formula	space group	theory	elastic Debye temperature θD [K]
tetragonal NaCuHgSiS4	I-4, no. 82	LDA	231.8